1. wurtzite GaN with Zn on 8.33% of the cation sites and Ta on 4.17% of the cation sites, stress-free, one quasi-random Ga42Zn4Ta2N48 cell, single domain: DFT-PBEsol (remark: the same calculation in r2SCAN+rVV10 missed its lab check) piezoelectric constant d33 3.3 pm/V, piezoelectric constant d31 -1.6 pm/V, piezoelectric constant d15 -3.2 pm/V, piezoelectric constant d33,f of a clamped film (along c) 2.35 pm/V
2. the gas-phase abstraction MoOCl3 + H → MoOCl2 + HCl: r2SCAN-D4//ωB97X-D3(BJ) (remark: the same calculation in ωB97M-V missed its lab check on activation energies) activation enthalpy at 298 K (from separated reactants, triplet path) -6.8 kJ/mol